* Fe2Co3Ni3 (P4mm): PBEsol unit-cell edge length a 3.489 angstrom, lattice parameter c 6.949 angstrom, density 9.121 g/cc, nearest-neighbor distance averaged over all atoms 2.453 angstrom
* MoCSi (I4mm), +3% biaxial strain in the (001) plane: r2SCAN unit-cell edge length a 3.044 angstrom, lattice parameter c 8.555 angstrom, density 5.699 g/cc, nearest-neighbor distance averaged over all atoms 2.043 angstrom, minimum distance from Mo to its nearest neighbors 2.174 angstrom, longest Mo bond length in the first coordination shell 2.174 angstrom
* ordered Sn0.5Ge0.5Bi2Te4, two-dimensional (2D) nanosheet, +2% uniaxial strain along a shortest lattice vector: PBEsol unit-cell edge length a 4.411 angstrom, b lattice parameter 7.476 angstrom, nearest-neighbor distance averaged over all atoms 3.023 angstrom, distance between the outermost atomic planes 10.99 angstrom, minimum distance from Te to its nearest neighbors 2.993 angstrom, longest Te bond length in the first coordination shell 3.279 angstrom
* MgSnO2 (P4mm): rev-vdW-DF2 unit-cell edge length a 3.930 angstrom, lattice parameter c 13.64 angstrom, density 4.139 g/cc, nearest-neighbor distance averaged over all atoms 2.102 angstrom
* Fe6PtNi (P4/mmm): PBE unit-cell edge length a 4.009 angstrom, lattice parameter c 6.166 angstrom, density 9.867 g/cc, nearest-neighbor distance averaged over all atoms 2.508 angstrom
* ordered Mg0.4Zn0.6O (I-4m2), at 12 GPa: PBE unit-cell edge length a 3.210 angstrom, lattice parameter c 21.98 angstrom, density 4.760 g/cc, nearest-neighbor distance averaged over all atoms 1.940 angstrom, minimum distance from Mg to its nearest neighbors 1.929 angstrom, longest Mg bond length in the first coordination shell 1.929 angstrom
* CdSc2S4 (I-4): r2SCAN unit-cell edge length a 5.741 angstrom, lattice parameter c 11.43 angstrom, density 2.914 g/cc, nearest-neighbor distance averaged over all atoms 2.464 angstrom
* Ba2AuVO6 (I4/mmm): PBE+U unit-cell edge length a 5.901 angstrom, lattice parameter c 7.986 angstrom
* HfSiC2 (R3m), +2% biaxial strain in the (0001) plane: PBEsol unit-cell edge length a 3.347 angstrom, lattice parameter c 16.50 angstrom, density 7.176 g/cc, nearest-neighbor distance averaged over all atoms 1.975 angstrom, minimum distance from Hf to its nearest neighbors 2.108 angstrom, longest Hf bond length in the first coordination shell 2.196 angstrom
* InAlN2 (P3m1): PBEsol unit-cell edge length a 3.304 angstrom, lattice parameter c 5.442 angstrom, density 5.481 g/cc, nearest-neighbor distance averaged over all atoms 1.953 angstrom, minimum distance from Al to its nearest neighbors 1.867 angstrom, longest Al bond length in the first coordination shell 1.984 angstrom
* strontium aluminum tantalate (P4/mmm), at 4 GPa: r2SCAN unit-cell edge length a 3.908 angstrom, lattice parameter c 7.746 angstrom, density 6.725 g/cc, nearest-neighbor distance averaged over all atoms 2.069 angstrom, minimum distance from Ta to its nearest neighbors 1.952 angstrom, longest Ta bond length in the first coordination shell 1.954 angstrom
* In2GaSb3 (Imm2), +0.8% uniaxial strain along [010]: PBEsol unit-cell edge length a 4.501 angstrom, b lattice parameter 13.61 angstrom, lattice parameter c 6.343 angstrom, density 5.680 g/cc, nearest-neighbor distance averaged over all atoms 2.707 angstrom, minimum distance from Sb to its nearest neighbors 2.653 angstrom
* Ga5AlN5P (P3m1), at 4 GPa: PBEsol unit-cell edge length a 3.232 angstrom, lattice parameter c 16.10 angstrom, density 5.432 g/cc, nearest-neighbor distance averaged over all atoms 1.956 angstrom, minimum distance from P to its nearest neighbors 2.199 angstrom, longest P bond length in the first coordination shell 2.333 angstrom
* Cs4BaBr6 (R-3c), +3.6% uniaxial strain along [11-20]: PBE unit-cell edge length a 14.29 angstrom, lattice parameter c 17.63 angstrom, density 3.585 g/cc, nearest-neighbor distance averaged over all atoms 3.395 angstrom, minimum distance from Cs to its nearest neighbors 3.632 angstrom, longest Cs bond length in the first coordination shell 4.229 angstrom
* SnSi2O6 (C222): LDA unit-cell edge length a 5.155 angstrom, b lattice parameter 9.431 angstrom, lattice parameter c 5.818 angstrom, density 3.181 g/cc, nearest-neighbor distance averaged over all atoms 1.635 angstrom, minimum distance from O to its nearest neighbors 1.597 angstrom
* Hf5TaN6 (Amm2), -1.6% biaxial strain in the (001) plane: PBE unit-cell edge length a 5.372 angstrom, b lattice parameter 3.068 angstrom, lattice parameter c 16.36 angstrom, density 14.25 g/cc, nearest-neighbor distance averaged over all atoms 2.227 angstrom, minimum distance from Hf to its nearest neighbors 2.229 angstrom
* tausonite (strontium titanium oxide): PBE unit-cell edge length a 3.941 angstrom, density 4.977 g/cc, nearest-neighbor distance averaged over all atoms 2.134 angstrom [lab value: a = 3.905 Å (perovskite, 298 K), density = 5.122 g/cm³ (293 K)]
* PbTiO2S (P4/mmm): PBE unit-cell edge length a 3.965 angstrom, lattice parameter c 4.994 angstrom, density 6.749 g/cc, nearest-neighbor distance averaged over all atoms 2.250 angstrom
* InAl2P3 (P3m1), +1% uniaxial strain along [1-100]: PBE unit-cell edge length a 4.022 angstrom, lattice parameter c 9.790 angstrom, density 3.190 g/cc, nearest-neighbor distance averaged over all atoms 2.408 angstrom, minimum distance from Al to its nearest neighbors 2.367 angstrom, longest Al bond length in the first coordination shell 2.437 angstrom
* Rb4Cu3VF12 (I4/mmm): PBE+U unit-cell edge length a 8.708 angstrom, lattice parameter c 8.087 angstrom
* AgIn (P-6m2): PBEsol unit-cell edge length a 3.190 angstrom, lattice parameter c 4.521 angstrom, density 9.278 g/cc, nearest-neighbor distance averaged over all atoms 2.916 angstrom, minimum distance from In to its nearest neighbors 2.916 angstrom, longest In bond length in the first coordination shell 3.190 angstrom
* MnCoC2O6 (R-3), -0.75% biaxial strain in the (0001) plane: PBE unit-cell edge length a 4.709 angstrom, lattice parameter c 15.51 angstrom, density 3.911 g/cc, nearest-neighbor distance averaged over all atoms 1.470 angstrom, minimum distance from O to its nearest neighbors 1.299 angstrom, longest O bond length in the first coordination shell 1.299 angstrom
* TlCl (Cmcm), +1% biaxial strain in the (100) plane: PBEsol unit-cell edge length a 4.148 angstrom, b lattice parameter 12.00 angstrom, lattice parameter c 4.710 angstrom, density 6.793 g/cc, nearest-neighbor distance averaged over all atoms 2.959 angstrom, minimum distance from Tl to its nearest neighbors 2.959 angstrom [lab value: unstrained TlCl (Pm-3m): density = 7 g/cm³ (288 to 298 K)]
* HfZrSnS6 (P3m1), +1% biaxial strain in the (0001) plane: PBE+D3(BJ) unit-cell edge length a 3.669 angstrom, lattice parameter c 17.16 angstrom, density 4.819 g/cc, nearest-neighbor distance averaged over all atoms 2.566 angstrom, minimum distance from Zr to its nearest neighbors 2.562 angstrom, longest Zr bond length in the first coordination shell 2.563 angstrom